compound  symmetry  system  method  remark  result
(010)-oriented Zr2CoGe2 surface  C2/m, monoclinic  3.9 Å film  r2SCAN+rVV10  -  DOS within ~0.2 eV of E_F 0.980 states/eV per atom
AgCu4Al3  P3m1  -  r2SCAN+SOC  -  DOS within ~0.4 eV of E_F 0.275 states/eV per atom
Y5InSe4  I4/m, tetragonal  neutral Y_i center, 30-atom cell, from the pure elements  LDA  doubtful: it includes the strain energy of another functional's geometry  ΔE_f 3.21 eV
(110)-oriented Ir8Cu surface  I4/mmm, tetragonal  22.9 Å film  r2SCAN  -  DOS within ~0.2 eV of E_F 1.149 states/eV per atom
SrCaPdGa  C2, monoclinic  In_Ga center, 1 in 7  r2SCAN  -  ΔE_sub 0.14 eV
IrNi4  I4/m, tetragonal  -  r2SCAN  -  DOS within ~0.2 eV of E_F 1.196 states/eV per atom; electron spin polarization in an energy window around E_F -55.13 %; maximum atom-resolved spin moment 0.785 μ_B
(11-20)-oriented CrMo2CN2 surface  P-6m2, hexagonal  4.2 Å film  PET-OMat-S (machine-learned potential)  -  surface energy σ 2.61 J/m^2
(100)-oriented ZrTi2Nb6 surface  C2/m, monoclinic  9.6 Å film  PBEsol  -  E_vac − E_F 3.64 eV